{"compound": "gaseous Hf(NH2)2(NMe2)2", "system": "name: diamidobis(dimethylamido)hafnium", "method": "G0W0@ωB97X-D3(BJ)//ωB97X-D3(BJ)", "remark": "not checked against measurements", "binding energy of occupied level 1 (counted from the highest, with levels of like energy grouped) [eV]": 8.1, "binding energy of occupied level 2 (counted from the highest, with levels of like energy grouped) [eV]": 8.3, "binding energy of occupied level 3 (counted from the highest, with levels of like energy grouped) [eV]": 8.9, "binding energy of occupied level 4 (counted from the highest, with levels of like energy grouped) [eV]": 9.4, "binding energy of occupied level 5 (counted from the highest, with levels of like energy grouped) [eV]": 11.0, "binding energy of occupied level 6 (counted from the highest, with levels of like energy grouped) [eV]": 12.2}
{"compound": "polar orthorhombic HfO₂", "space_group": "Pca2₁, orthorhombic", "system": "substitutional scandium impurity at the hafnium site, charge 0, spin 1/2, about C1 symmetry, nucleus: Hf with 7 O at 2.03 to 2.25 Å, 2.25 Å from the atom with the most spin", "method": "r2SCAN on HSE06 geometries", "remark": "a lower, rearranged state exists; the electron may be partly the host's own; the isotropic part lacks core polarization", "isotropic ¹⁷⁷Hf hyperfine coupling a [MHz]": -14.5, "axial ¹⁷⁷Hf hyperfine coupling b (A∥ = a + 2b) [MHz]": -0.60}
{"compound": "amorphous ternary oxide containing gallium and zinc in a mole ratio of 1 to 2", "system": "O atom (neighbours Zn at 1.94 Å (which has 3 O), Ga at 1.95 Å (4 O), Zn at 2.02 Å (4 O), Zn at 2.14 Å (5 O); 3.47 Å from the defect) at an O vacancy (charge +2; the missing O was bonded to 1 Ga and 3 Zn; nearest metals Zn at 2.3 Å, Zn at 2.4 Å, Zn at 2.7 Å, Ga at 3.0 Å and Ga at 3.5 Å)", "method": "LAK with a full core hole on r2SCAN geometries", "remark": "such values missed their lab check; a learned potential made the glass", "shift of the onset of the O K-edge absorption (relative to the same atom without the defect) [eV]": -0.14, "shift of the centroid of the O K-edge absorption (relative to the same atom without the defect) [eV]": -0.04}
{"compound": "In₂O₃ in the amorphous phase", "system": "O atom (neighbours In at 2.15 Å (which has 5 O), In at 2.16 Å (6 O), In at 2.16 Å (6 O), In at 2.33 Å (6 O); 2.38 Å from the defect) at interstitial H (charge -1; as H on metal; nearest metals In at 1.7 Å, In at 2.2 Å, In at 2.6 Å, In at 2.8 Å and In at 2.9 Å)", "method": "r2SCAN", "remark": "not checked against measurements; a learned potential made the glass; usually not the lowest form at this charge; without the cell's charged background, about 0.2 eV higher per unit of positive charge; with the core hole its sign may differ", "initial-state O 1s binding-energy shift (relative to its element's mean in the defect-free film) [eV]": -0.29, "initial-state O 1s binding-energy shift (relative to the same atom without the defect) [eV]": -0.92}